Ba3GaO4F (space group I4/mcm); SevenNet-l3i5 (machine-learned potential); polycrystalline shear modulus in the Voigt-Reuss-Hill approximation 34.86 GPa; VRH Young's modulus 90.37 GPa; stiffness matrix element C11 103.3 GPa; stiffness matrix element C12 57.75 GPa; stiffness matrix element C13 52.20 GPa; stiffness matrix element C33 138.2 GPa
Hf2Ge2SeS (space group P4mm); PBEsol; polycrystalline shear modulus in the Voigt-Reuss-Hill approximation 83.00 GPa; VRH Young's modulus 205.4 GPa; stiffness matrix element C11 225.4 GPa; stiffness matrix element C12 86.81 GPa; stiffness matrix element C13 79.84 GPa; stiffness matrix element C33 230.5 GPa
CaMgGe (space group P4/nmm); PBEsol; polycrystalline shear modulus in the Voigt-Reuss-Hill approximation 34.77 GPa; VRH Young's modulus 84.13 GPa; stiffness matrix element C11 98.28 GPa; stiffness matrix element C12 17.09 GPa; stiffness matrix element C13 28.96 GPa; stiffness matrix element C33 88.51 GPa
TaTiHf2Nb2Si4 (space group P2/m); PET-OMat-S (machine-learned potential); polycrystalline shear modulus in the Voigt-Reuss-Hill approximation 103.4 GPa; VRH Young's modulus 257.2 GPa; frequency of the highest optical mode at Γ in the computed cell 458.0 cm-1; mixing energy relative to TaTiNb4Si4 and TaTiHf4Si4 in the P4/m structure 4.057 meV/atom; νH 0.244; speed of sound (longitudinal, polycrystalline) 5.865 km/s
SrRhSn (space group P4/nmm); PBEsol; polycrystalline shear modulus in the Voigt-Reuss-Hill approximation 28.52 GPa; VRH Young's modulus 72.43 GPa; stiffness matrix element C11 99.83 GPa; stiffness matrix element C12 36.39 GPa; stiffness matrix element C13 34.98 GPa; stiffness matrix element C33 68.27 GPa
TiIrAl5 (space group P4/mmm); HSE06; polycrystalline shear modulus in the Voigt-Reuss-Hill approximation 71.61 GPa; VRH Young's modulus 181.2 GPa; stiffness matrix element C11 247.7 GPa; stiffness matrix element C12 55.98 GPa; stiffness matrix element C13 78.11 GPa; stiffness matrix element C33 237.4 GPa
Ba2SrNAs (space group P4/mmm); PBEsol; polycrystalline shear modulus in the Voigt-Reuss-Hill approximation 30.07 GPa; VRH Young's modulus 73.69 GPa; stiffness matrix element C11 88.06 GPa; stiffness matrix element C12 23.16 GPa; stiffness matrix element C13 19.25 GPa; stiffness matrix element C33 103.6 GPa
CsRb3Co2O4 (space group Amm2); SevenNet-l3i5 (machine-learned potential); polycrystalline shear modulus in the Voigt-Reuss-Hill approximation 10.16 GPa; VRH Young's modulus 26.97 GPa; νH 0.327; speed of sound (longitudinal, polycrystalline) 3.207 km/s; speed of sound (shear waves, polycrystal) 1.626 km/s; Debye temperature from elastic constants 186.4 K